DFT results

K2CaSnS4 (P2/m); vdW-DF2 (remark: without LO-TO splitting); highest Γ-point phonon frequency: 263 1/cm
BaTiWO6 (P312); CHGNet 0.3.0+D3(BJ) (machine-learned potential) (remark: without LO-TO splitting); highest Γ-point phonon frequency: 727 1/cm